DFT results

According to DFT (r2SCAN), La5RuS4 in I4/m has a bulk modulus of 70 GPa.